HSE gives H on O's site in amorphous MgAl2O4 (remark: this method failed its lab check; a learned potential made the glass) a standard deviation over sites of the transition level above valence band (0/-1) of 0.34 eV and a standard deviation over sites of the transition level above valence band (+1/-1) of 0.20 eV. r2SCAN+rVV10 gives a-Si54N46 (at.%, 2.385 g/cc) (remark: a learned potential made the glass) a Young's modulus of 157.047 GPa, a mean bond length of 1.888 Å, a formation energy of -0.713 eV/atom and a pressure of -5.470 GPa. r²SCAN gives a-Al0.35Si0.28B0.19Zr0.18O0.777N0.636 (remark: a learned potential made the glass) a static dielectric constant of 10.438. r2SCAN+rVV10 gives amorphous In19Ge13Se68 (remark: a learned potential made the glass) a density of 4.862 g/cm³, a Young's modulus of 24.796 GPa, a mean coordination of 3.050, a mean bond length of 2.555 Å and a formation energy of -0.342 eV/atom. r²SCAN predicts that amorphous Co48Fe30P22 (remark: a learned potential made the glass) has a harmonic heat capacity (500 K) of 0.462 J/(g K) and a harmonic heat capacity (600 K) of 0.468 J/(g K). r2SCAN+rVV10 predicts that a-Ge14Se86 (remark: a learned potential made the glass) has a density of 4.182 g/cm³, a Young's modulus of 12.501 GPa, a mean coordination of 2.277, a mean bond length of 2.370 Å and a formation energy of -0.036 eV/atom. r2SCAN with HSE06's shift gives a-Ge12Sb48Te40 (remark: a learned potential made the glass) a refractive index at 1550 nm of 5.435. a learned potential gives a-(SiO2)0.876(Y2O3)0.124 a density of 2.807 g/cm³, a number density of 68.142 atoms/nm³ and a mean coordination of the cations of 4.469. r2SCAN+rVV10 gives a-(ZrO2)0.42(HfO2)0.32(SiO2)0.26 (remark: a learned potential made the glass) a harmonic heat capacity (100 K) of 0.157 J/(g K), a harmonic heat capacity (150 K) of 0.241 J/(g K), a harmonic heat capacity (200 K) of 0.307 J/(g K), a harmonic heat capacity (250 K) of 0.358 J/(g K), a harmonic heat capacity (300 K) of 0.397 J/(g K) and a harmonic heat capacity (400 K) of 0.449 J/(g K). HSE gives a-Si0.74Ta0.19Al0.07O1.14N0.614 (remark: a learned potential made the glass) a calculated gap with tail states of 3.581 eV. r2SCAN+rVV10 predicts that a-Ge35Sb31Se25S9 (remark: a learned potential made the glass; this method failed its lab check; its conductivities tend to be low) has a Allen-Feldman thermal conductivity at 300 K of 0.174 W/(m K) and a thermal diffusivity at 300 K of 0.124 mm²/s. r2SCAN+rVV10 gives amorphous Zr57Hf43 oxide (remark: a learned potential made the glass; this method failed its lab check; its conductivities tend to be low) a Allen-Feldman thermal conductivity (600 K) of 1.10 W/(m K).